transition-state theory on optB88-vdW//r²SCAN+rVV10 run on a-Si3N4 surface bearing 4.3 NH2 groups and 4.3 NH groups per nm², reaction C4H7O2* + H2 → nPrCOOH + H* at a full inhibitor layer of butanoic acid (bound by nPrCOOH + NH2* → C4H7O2* + NH3; 4.3 per nm²), 1.16 nm² periodic slab, gas held at 10 Pa (remark: r2SCAN+rVV10 missed its lab check on layers' densities and losses; its edge-sharing tetrahedra may be unusually reactive; one patch of a glass that a learned potential made; the loss may only thin the layer; the slab has a lower form) finished: log10 of the site-normalized net reaction rate in s⁻¹ at 150 °C, with competing channels neglected = -20.2, log10 of the site-normalized net reaction rate in s⁻¹ at 250 °C, with competing channels neglected = -15.9, log10 of the site-normalized net reaction rate in s⁻¹ at 350 °C, with competing channels neglected = -13.0, log10 of the site-normalized net reaction rate in s⁻¹ at 450 °C, with competing channels neglected = -10.9
transition-state theory on optB88-vdW//r²SCAN+rVV10 run on bare Ru(0001), reaction [C4H7O2]* + Hf(NMe2)4 → NMe2* + [C4H7O2]Hf(NMe2)3* (Hf(NMe2)4 = tetrakis(dimethylamido)hafnium) at a full inhibitor layer of butanoic acid (bound by nPrCOOH → C4H7O2* + ½ H2; 6.3 per nm²), 1.57 nm² cell, gas at 10 Pa (remark: not checked against measurements; a surface atom is drawn up, over an unknown barrier; from a constrained structure, not a true saddle; its electronic state is in doubt; the final products' energy is unknown; with estimated vibrations) finished: log10 of the site-normalized net reaction rate in s⁻¹ at 150 °C, with competing channels neglected = -102.7, log10 of the site-normalized net reaction rate in s⁻¹ at 250 °C, with competing channels neglected = -84.4, log10 of the site-normalized net reaction rate in s⁻¹ at 350 °C, with competing channels neglected = -71.9
transition-state theory on rev-vdW-DF2//r²SCAN+rVV10 run on amorphous WO3, OH coverage 4.1 nm⁻² (native WOx model), reaction HfCp(NMe2)3 → Hf(C5H5)(NMe2)2* + NMe2* (HfCp(NMe2)3 = (cyclopentadienyl)tris(dimethylamido)hafnium), 1.46 nm² periodic slab, gas held at 10 Pa (remark: this method missed its lab check on sticking probabilities; one patch of a glass that a learned potential made; the product can fall back, so it assumes a further step that takes 1 s; with estimated vibrations) finished: log10 of the site-normalized net reaction rate in s⁻¹ at 150 °C, with competing channels neglected = -0.6, log10 of the site-normalized net reaction rate in s⁻¹ at 250 °C, with competing channels neglected = -3.8, log10 of the site-normalized net reaction rate in s⁻¹ at 350 °C, with competing channels neglected = -6.1, log10 of the site-normalized net reaction rate in s⁻¹ at 450 °C, with competing channels neglected = -7.6
transition-state theory on ωB97M-V//r²SCAN+rVV10 run on OH-terminated amorphous SiO2 (4.1 OH nm⁻²), reaction O-[C3H9Si]* + Hf(NEtMe)4 → O-Hf(NEtMe)3* + [C3H9Si]NEtMe (Hf(NEtMe)4 = tetrakis(ethylmethylamido)hafnium) at a full inhibitor layer of (dimethylamino)trimethylsilane (bound by SiMe3(NMe2) + H* → SiC3H9* + C2H7N; 2.8 per nm²), 1.45 nm² periodic slab, gas held at 10 Pa (remark: not checked against measurements; a higher saddle may lie on the way; from a constrained structure, not a true saddle; one patch of a glass that a learned potential made; the slab has a lower form; with estimated vibrations) finished: log10 of the site-normalized net reaction rate in s⁻¹ at 150 °C, with competing channels neglected = -28.5, log10 of the site-normalized net reaction rate in s⁻¹ at 250 °C, with competing channels neglected = -24.6, log10 of the site-normalized net reaction rate in s⁻¹ at 350 °C, with competing channels neglected = -21.9
transition-state theory on r²SCAN+rVV10 run on bare W(110) surface, reaction HfCp(NMe2)3 → Hf(C5H5)(NMe2)2* + NMe2* (HfCp(NMe2)3 = (cyclopentadienyl)tris(dimethylamido)hafnium), 1.13 nm² periodic slab, gas held at 10 Pa (remark: this method missed its lab check on sticking probabilities; crowded by its periodic images; the adsorbed molecule has a nearly broken bond; the product can fall back, so it assumes a further step that takes 1 s; with estimated vibrations) finished: log10 of the site-normalized net reaction rate in s⁻¹ at 150 °C, with competing channels neglected = -4.3, log10 of the site-normalized net reaction rate in s⁻¹ at 250 °C, with competing channels neglected = -1.8, log10 of the site-normalized net reaction rate in s⁻¹ at 350 °C, with competing channels neglected = -1.6, log10 of the site-normalized net reaction rate in s⁻¹ at 450 °C, with competing channels neglected = -1.7
transition-state theory on optB88-vdW//r²SCAN+rVV10 run on clean (001) surface of C54-type TiSi2, reaction Hf(NMe2)4 → Hf(NMe2)3* + NMe2* (Hf(NMe2)4 = tetrakis(dimethylamido)hafnium) at a full inhibitor layer of butanal (bound by butanal → C4H7O* + H*; 3.8 per nm²), less one molecule per cell,, 1.57 nm² periodic slab, gas held at 10 Pa (remark: not checked against measurements; from a constrained structure, not a true saddle; the inhibitors move aside, over an unknown barrier; the product can fall back, so it assumes a further step that takes 1 s; the slab has a lower form; with estimated vibrations) finished: log10 of the site-normalized net reaction rate in s⁻¹ at 150 °C, with competing channels neglected = -23.3, log10 of the site-normalized net reaction rate in s⁻¹ at 250 °C, with competing channels neglected = -21.9, log10 of the site-normalized net reaction rate in s⁻¹ at 350 °C, with competing channels neglected = -21.4
transition-state theory on optB88-vdW//r²SCAN+rVV10 run on OH-terminated amorphous InGaZnO4 (6.9 OH nm⁻²), reaction Hf(NMe2)4 → Hf(NMe2)3* + NMe2* (Hf(NMe2)4 = tetrakis(dimethylamido)hafnium), 1.16 nm² periodic slab, gas held at 10 Pa (remark: r2SCAN+rVV10 missed its lab check on sticking probabilities; a lower, reacted state exists; crowded by its periodic images; one patch of a glass that a learned potential made; the product can fall back, so it assumes a further step that takes 1 s; the saddle may be that of another motion; the slab has a lower form; with estimated vibrations) finished: log10 of the site-normalized net reaction rate in s⁻¹ at 150 °C, with competing channels neglected = -10.2, log10 of the site-normalized net reaction rate in s⁻¹ at 250 °C, with competing channels neglected = -8.4, log10 of the site-normalized net reaction rate in s⁻¹ at 350 °C, with competing channels neglected = -7.1, log10 of the site-normalized net reaction rate in s⁻¹ at 450 °C, with competing channels neglected = -6.5
transition-state theory on optB88-vdW//r²SCAN+rVV10 run on TiN (100), bare, reaction H2 → H* + H* (on the surface's metal atoms), 1.16 nm² periodic slab, gas held at 10 Pa (remark: r2SCAN+rVV10 missed its lab check on barriers; assumes that the H is carried off) finished: log10 of the site-normalized net reaction rate in s⁻¹ at 150 °C, with competing channels neglected = -9.8, log10 of the site-normalized net reaction rate in s⁻¹ at 250 °C, with competing channels neglected = -7.3, log10 of the site-normalized net reaction rate in s⁻¹ at 350 °C, with competing channels neglected = -5.6, log10 of the site-normalized net reaction rate in s⁻¹ at 450 °C, with competing channels neglected = -4.4
transition-state theory on optB88-vdW//r²SCAN+rVV10 run on bare Mo(110) surface, reaction [O]* + MoO2(acac)2 → acac* + [O]MoO2(acac) (MoO2(acac)2 = bis(acetylacetonato)dioxomolybdenum) at a full inhibitor layer of acetic acid (bound by AcOH → C2H3O* + O* + ½ H2; 3.9 per nm²), 1.54 nm² periodic slab, gas held at 10 Pa (remark: not checked against measurements; no saddle was found; the products lie above the transition state; with estimated vibrations) finished: log10 of the site-normalized net reaction rate in s⁻¹ at 150 °C, with competing channels neglected = -44.3, log10 of the site-normalized net reaction rate in s⁻¹ at 250 °C, with competing channels neglected = -31.8, log10 of the site-normalized net reaction rate in s⁻¹ at 350 °C, with competing channels neglected = -23.3
transition-state theory on rev-vdW-DF2//r²SCAN+rVV10 run on amorphous Si2N2O substrate exposing 1.7 NH2, 3.4 OH and 3.4 NH sites per square nanometer, reaction N-H* + SiH3Cl → N-SiH3* + HCl, 1.18 nm² periodic slab, gas held at 10 Pa (remark: this method missed its lab check on sticking probabilities; its edge-sharing tetrahedra may be unusually reactive; one patch of a glass that a learned potential made; the adsorbed by-product has given its proton to another atom; the saddle may be that of another motion; the slab has a lower form) finished: log10 of the site-normalized net reaction rate in s⁻¹ at 150 °C, with competing channels neglected = -4.3, log10 of the site-normalized net reaction rate in s⁻¹ at 250 °C, with competing channels neglected = -3.6, log10 of the site-normalized net reaction rate in s⁻¹ at 350 °C, with competing channels neglected = -3.0, log10 of the site-normalized net reaction rate in s⁻¹ at 450 °C, with competing channels neglected = -2.6
transition-state theory on rev-vdW-DF2//r²SCAN+rVV10 run on OH-terminated amorphous HfO2 (6.7 OH nm⁻²), reaction MoOF4 → MoOF3* + F*, 1.19 nm² periodic slab, gas held at 10 Pa (remark: this method missed its lab check on sticking probabilities; a higher saddle may lie on the way; includes a rearrangement of the surface; one patch of a glass that a learned potential made; other bonds change too; the adsorbed molecule has a nearly broken bond; the product can fall back, so it assumes a further step that takes 1 s) finished: log10 of the site-normalized net reaction rate in s⁻¹ at 150 °C, with competing channels neglected = -3.9, log10 of the site-normalized net reaction rate in s⁻¹ at 250 °C, with competing channels neglected = -3.3, log10 of the site-normalized net reaction rate in s⁻¹ at 350 °C, with competing channels neglected = -2.8, log10 of the site-normalized net reaction rate in s⁻¹ at 450 °C, with competing channels neglected = -2.8
transition-state theory on r²SCAN+rVV10 run on bare Cu(111) surface, reaction RuO4 → RuO3* + O* at a full inhibitor layer of butylphosphonic acid (bound by BuPO3H2 → PC4H10O3* + ½ H2; 5.4 per nm²), less one molecule per cell,, 1.48 nm² periodic slab, gas held at 10 Pa (remark: not checked against measurements; from a constrained structure, not a true saddle; the adsorbed precursor is ionized, so this holds only at about one per cell; the inhibitors move aside, over an unknown barrier; the product can fall back, so it assumes a further step that takes 1 s; the reference layer relaxed to a lower form; the top may be a constrained point on the way into the layer; with estimated vibrations) finished: log10 of the site-normalized net reaction rate in s⁻¹ at 150 °C, with competing channels neglected = 3.9, log10 of the site-normalized net reaction rate in s⁻¹ at 250 °C, with competing channels neglected = 3.4, log10 of the site-normalized net reaction rate in s⁻¹ at 350 °C, with competing channels neglected = 2.0